Within optB88-vdW//rev-vdW-DF2, the reaction Ir(acac)(CO)2* → Ir(acac)(CO)* + CO* on Ir(211) precovered with 4.4 Al per nm² (1.82 nm² cell, acac: acetylacetonate) (remark: the same calculation in rev-vdW-DF2 missed its lab check on clean surfaces' barriers; an adsorbed state may be short-lived; only an estimate, as no saddle converged) is found to have a reaction barrier measured from the adsorbed reactant of 1.05 eV.
CH₃CH₂OH* → CH₃CHOH* + H* over Mo(110) carrying 1.1 PhMe/nm² (1.75 nm² cell) was studied in RPBE//rev-vdW-DF2, where its reaction barrier measured from the adsorbed reactant equals 0.84 eV and its reverse barrier height, E_b,rev, from products at infinite separation on the surface equals 1.05 eV.
Within r2SCAN+rVV10//rev-vdW-DF2, the reaction HI* → H* + I* on Ru(0001) precovered with 1.9 chd per nm² (1.59 nm² cell, chd: 1,3-cyclohexadiene) (remark: the same calculation in rev-vdW-DF2 missed its lab check on clean surfaces' barriers; the saddle is mainly another motion than the bond's breaking) is found to have a reaction barrier measured from the adsorbed reactant of 0.12 eV and a reverse barrier height, E_b,rev, from products at infinite separation on the surface of 2.53 eV.
Within optB88-vdW//rev-vdW-DF2, the conversion of adsorbed N₂H₄ to adsorbed NH₂NH plus adsorbed hydrogen on Rh(111) covered beforehand by 1.3 hfac per nm² (1.57 nm² cell, hfac: hexafluoroacetylacetonate) (remark: the same calculation in rev-vdW-DF2 missed its lab check on clean surfaces' barriers) is found to have a reaction barrier measured from the adsorbed reactant of 1.11 eV and a reverse barrier height, E_b,rev, from products at infinite separation on the surface of 1.16 eV.